DFT results

- monoclinic BiSnF5 [P21/c]: r²SCAN+rVV10 density 6.73 g/cm3, energy relative to the most stable decomposition products 18 meV atom⁻¹, E_coh 4.05 eV per atom
- Fe2Rh3Si [P2/m]: r²SCAN shear modulus 104 GPa, Young's modulus 270 GPa
- Ti3WN6 [Ia-3]: r²SCAN calculated band gap 0.9 eV
- alpha-SeO2: r²SCAN calculated E_g^dir 4.37 eV